{"compound": "GaN (gallium(III) nitride)", "system": "oxygen interstitial, charge -2, C3v symmetry, local vibrational mode: the 3rd highest of 3 found about its light atoms, degenerate, in a phonon gap", "method": "DFT-r2SCAN", "remark": "its lab check passed, but had no case like this", "wave number within the harmonic approximation [cm⁻¹]": 427, "harmonic vibrational frequency with ¹⁸O substituted for ¹⁶O at the defect O atom [cm⁻¹]": 421}
{"compound": "unmodified copper (100)", "system": "ordered monolayer of the amine C6H7N (R-NH2 → RNH2*, R = phenyl), grafting density 5.26 molecules/nm², 2 per simulation cell", "method": "optB88-vdW on rev-vdW-DF2 geometries", "remark": "not checked against measurements; noisy by about 0.05 eV", "surface work function prior to functionalisation [eV]": 4.83}
{"compound": "first transition state in the aqueous cleavage of the Si-H bond of Si(SiH3)2(OH)-H (a cluster model of silicon) by water (helped by NH3)", "system": "3 further explicit waters, etchant at 1 mol/L, associative path; at this point: Si-O forms and H transfer", "method": "ωB97M-V/SMD//B3LYP-D4", "WBI(Si–H_leaving)": 0.92, "IAO-derived charge of the silicon center [e]": 0.67, "charge of the departing H atom in the intrinsic atomic orbital basis [e]": -0.14, "Wiberg bond order of the Si–O bond being formed": 0.20}
{"compound": "the reaction Al(iPr-amd)(CH3)2* → Al(iPr-amd)(CH3)* + CH3* on Al-terminated Ni2Al3(10-11)", "system": "iPr-amd: N,N'-diisopropylacetamidinate", "method": "harmonic transition-state theory on RPBE//rev-vdW-DF2", "remark": "the barrier may be too low, as DFT didn't follow the whole path; the barrier may be far too high, as the path may not begin at the reactant's lowest pose; the reactant is unbound in this method, so this means little", "log10(k_f/s⁻¹) at 200 °C": 11.1, "log10(k_f/s⁻¹) at 300 °C": 11.7, "log10(k_f/s⁻¹) at 400 °C": 12.0}
{"compound": "Os", "space_group": "P63/mmc", "system": "Sn on Os's site", "method": "DFT-r2SCAN", "remark": "not checked against measurements", "dissolution energy of Sn, referenced to bulk Sn [eV]": 1.89}
{"compound": "AlN (aluminium nitride)", "system": "oxygen incorporated on the nitrogen sublattice adjacent to titanium incorporated on the aluminum sublattice, charge -1, spin 3/2, about C1 symmetry, nucleus: Al with 4 N at 1.87 to 1.90 Å, 5.3 Å from the atom with the most spin", "method": "PBEsol on HSE06 geometries", "e²qQ/h of ²⁷Al [MHz]": 2.40, "Voronoi atomic spin population ρ [electrons]": 0.011}
{"compound": "V_O defect in amorphous In-Ga-Zn oxide, In/Ga/Zn = 2/1/1", "method": "HSE06 + transition-state theory with r2SCAN prefactors", "remark": "a learned potential made the glass; not checked against measurements", "standard deviation over samples of E_a for defect diffusion, charge state +2, T from 100 to 400 °C [eV]": 0.18}
{"compound": "alpha-quartz silicon dioxide", "system": "silver incorporated on the silicon sublattice, M_tot = 1 μ_B at q = 0, M_tot = 0 μ_B at q = -1", "method": "DD-r2SCAN", "remark": "a lower electronic state was found; one vibration describes it poorly; such values missed their lab check", "Huang–Rhys factor on the q = 0 potential energy surface, starting from the q = -1 structure": 91, "effective mode energy in charge state 0, one-dimensional 0/-1 configuration coordinate [meV]": 15, "Huang–Rhys factor on the q = -1 potential energy surface, starting from the q = 0 structure": 110, "effective mode energy in charge state -1, one-dimensional 0/-1 configuration coordinate [meV]": 19, "full width at half maximum of the emission band at 0 K for electron capture at charge 0 [eV]": 0.58, "emission bandwidth at 0 K for hole capture by a center of charge -1 [eV]": 0.50}
{"compound": "Si3N4/Al0.25Ga0.75N (polar faces)", "system": "N atom (bonded to 2 Si at 1.74 to 1.75 Å and 1 Al at 1.90 Å; 0.0 Å from the defect's centre; 1.1 Å into the amorphous Si3N4 from the interface at the metal face (0001) of Al0.25Ga0.75N) at an N dangling bond (backed by two Si and one Al) (charge -1; 1.1 Å into the amorphous Si3N4 from the interface at the metal face (0001) of Al0.25Ga0.75N) in a stack", "method": "DFT-HSE06", "remark": "one small model of the interface", "ground-state IAO charge of N [e]": -1.10}
{"compound": "AlI3* + NiCl2* -> AlClI3* + NiCl* on Al-terminated NiAl (100)", "method": "rev-vdW-DF2", "remark": "close to its periodic image, so may depend on the cell's size; further bonds break past the saddle", "stretched Ni-Cl bond length in the TS geometry (bond breaking) [angstrom]": 3.05, "d_TS(Al-Cl), forming bond [angstrom]": 2.24, "absolute value of the transition-state imaginary frequency, frozen slab [cm⁻¹]": 62, "total net Bader charge of the adsorbed species in the TS geometry [e]": -3.83, "change in forward activation energy on including zero-point energy [eV]": 0.00}
{"compound": "4H-SiC", "space_group": "P63mc", "system": "O on C's site next to Si on C's site, 4H polytype, charge 0, on the C site with 4 Si at 1.89 Å, atom: C with 4 Si at 1.91 to 1.92 Å, 3.1 Å from the defect", "method": "r2SCAN ΔSCF", "remark": "such values missed their lab check", "C 1s binding energy shift with respect to the corresponding site in the pristine bulk [eV]": 0.34, "C 1s XPS chemical shift vs. the mean of all carbon sites in the defect-free crystal [eV]": 0.32, "initial-state component of the carbon 1s XPS chemical shift, referenced to the same crystallographic site in the defect-free host [eV]": 0.40, "core-hole screening component of the carbon 1s XPS chemical shift vs. the same crystallographic site in the defect-free crystal [eV]": -0.06}
{"compound": "amorphous HfOF2", "system": "reaction Hf* + 4 F* + 3 Sn(acac)2(g) → Hf vacancy + HfF(acac)3(g) + 3 SnF(acac)(g) at a top Hf atom (originally bonded to 6 F), 1.39 nm² surface cell", "method": "r2SCAN+rVV10", "remark": "this method missed its lab check on which materials etch; one site of one small amorphous model", "overall energy of reaction per atom etched [eV]": 1.95}
{"compound": "monoclinic ZrO2", "space_group": "P21/c", "system": "Ga on Zr's site next to Nb on Zr's site, charge +1, spin 1/2, about C1 symmetry, nucleus: Nb with 7 O at 1.93 to 2.31 Å, part of the defect, 4.1 Å from the atom with the most spin", "method": "DFT-HSE06", "remark": "a lower, rearranged state exists", "Voronoi atomic spin population ρ [electrons]": 0.000}
{"compound": "theta-aluminium oxide", "system": "aluminum-site vacancy adjacent to the hydrogen interstitial, spin-1 defect with charge 0, at the aluminum site surrounded by 4 oxygen atoms at an average of 1.77 Å, symmetry close to C1", "method": "r2SCAN on HSE06 geometries", "total spin population on the Al atoms [electrons]": -0.04, "total spin population on the H atoms [electrons]": 0.00, "total spin population on the O atoms [electrons]": 2.03}
{"compound": "MoSi2 (moly disilicide)", "space_group": "I4/mmm, No. 139", "system": "free-standing (110) nanofilm (thickness 2.27 nm), conduction along [1-10] at 300 K, 10 atomic planes thick", "method": "PBEsol on rescaled r2SCAN geometries", "remark": "not checked against measurements", "ballistic conductance per unit width for a Fermi level shift of -0.2 eV [G₀/nm]": 5.05, "ballistic conductance per unit width for a Fermi level shift of -0.1 eV [G₀/nm]": 5.21, "ballistic conductance per unit width for a Fermi level shift of +0.1 eV [G₀/nm]": 10.8, "ballistic conductance per unit width for a Fermi level shift of +0.2 eV [G₀/nm]": 10.3}
{"compound": "homogeneous gas-phase protolytic reaction between SiH(CH3)3 and HBr producing SiHBr(CH3)2 and CH4", "method": "transition-state theory with Eckart tunneling on PW6B95-D3(BJ)//ωB97X-D3(BJ)", "remark": "the same calculation in ωB97M-V missed its lab check on rates", "log10 of the high-pressure-limit rate constant (cm³ molecule⁻¹ s⁻¹) at 100 °C": -31.8, "log10 of the high-pressure-limit rate constant (cm³ molecule⁻¹ s⁻¹) at 200 °C": -27.9, "log10 of the high-pressure-limit rate constant (cm³ molecule⁻¹ s⁻¹) at 300 °C": -25.2, "log10 of the high-pressure-limit rate constant (cm³ molecule⁻¹ s⁻¹) at 400 °C": -23.4}